Computed values

hexagonal ZnHg<sub>2</sub>Mg<sub>3</sub>Gd<sub>3</sub> [P-62m] was studied in DFT (r2SCAN), where its theoretical fundamental gap including spin–orbit effects equals 0.00 eV.